Within ωB97M-V//ωB97X-D3(BJ), the gas-phase dissociative electron attachment e⁻ + Sn(OH)(Me-amd) → Sn(OH) + Me-amd⁻ (Me-amd: N,N'-dimethylacetamidinato) (remark: not checked against measurements) is found to have a thermochemical threshold Eth(0 K) of 1.80 eV.